First-principles data

TiHf2NbO8 [Cmmm, no. 65], (100) surface, 10.1 Å thick film / HSE06 hybrid DFT (remark: doubtful) / electron affinity: 4.5 eV
tetragonal hafnium(IV) oxide, (101) surface, 14.6 Å thick film / DFT (PBEsol) / electron affinity: 2.7 eV [observed: HfO2 (phase not stated): electron affinity 2.7 eV]
K2MgSnTe4 [I-42m, no. 121], (100) surface, 12.8 Å thick film / SOGGA / electron affinity: 4.1 eV
SrTcO3 [C2/m, no. 12], (100) surface, 18.2 Å thick film / DFT (PBEsol) / electron affinity: 3.3 eV
GaAl2PSb2 [Imm2], (100) surface, 4.2 Å film / r2SCAN meta-GGA / electron affinity: 3.6 eV
SrSn2Se3 [P-3m1, no. 164], (10-10) surface, 7.4 Å thick film / HSEsol / electron affinity: 4.4 eV
RaCd2As2 [P-3m1, no. 164], (11-20) surface, 9.1 Å thick film / r2SCAN meta-GGA / electron affinity: 3.1 eV
gallium orthotantalate [C2/m, no. 12], (110) surface, 10.8 Å thick film / r2SCAN meta-GGA / electron affinity: 3.1 eV
RbIF, thin film exposing the (101) face, around 8 Å in thickness, indices relative to the ordered structure's axes, outermost Rb exchanged for Na / HISS / electron affinity: 3.1 eV
K6O2Se [P-31m, no. 162], (11-20) surface, 3.4 Å thick film / HSE06 hybrid DFT / electron affinity: 1.3 eV
CaThI6 [C2/m], sheet, 1 layer / r2SCAN+D3(BJ) / electron affinity: 3.4 eV
Cs2RuO2Cl4 [I4/mmm], (100) surface, 3.6 Å film / r2SCAN meta-GGA / electron affinity: 4.8 eV
baria [P6_3/mmc, no. 194], (10-10) surface, 3.9 Å thick film / HSE06 hybrid DFT / electron affinity: 0.9 eV [observed: BaO (Fm-3m): electron affinity 1 eV]
Ca2PtO4 [Pbam, no. 55], (100) surface, 8.6 Å thick film / vdW-DF-C09 / electron affinity: 3.5 eV
strontium monofluorophosphate [P2_1/c, no. 14], (001) surface, 10.3 Å thick film / r2SCAN+D3(BJ)-ATM / electron affinity: 1.4 eV
Fr2KYBr6 [Fm-3m, no. 225], (110) surface, 8.2 Å thick film / HSE06 hybrid DFT / electron affinity: 1.9 eV
ZrPtSSe3 [Cm, no. 8], 2D sheet, 1L / rVV10 (remark: doubtful) / electron affinity: 5.0 eV
dilanthanum triselenide [R-3c, no. 167], (0001) surface, 9.8 Å thick film / HSE06 hybrid DFT / electron affinity: 4.2 eV
In3P2As [C2], (100) surface, 18.9 Å film / HSEsol / electron affinity: 4.0 eV
thallic fluoride [Pnma, no. 62], (010) surface, 10.6 Å thick film / DFT (PBEsol) / electron affinity: 7.8 eV
CaV3O8 [C2/m, no. 12], (110) surface, 9.3 Å thick film / DFT (PBEsol) / electron affinity: 4.7 eV
InGa4P4As [Cm], (010) surface, 7.9 Å film / DFT-LDA / electron affinity: 4.3 eV
Fr2MoOCl5 [I4mm, no. 107], (100) surface, 14.5 Å thick film / HSE06 hybrid DFT / electron affinity: 4.1 eV
strontium tungsten oxide, thin film exposing the (010) face, thickness ≈ 12 Å, indices referred to the ordered cell / DFT (PBEsol) / electron affinity: 3.0 eV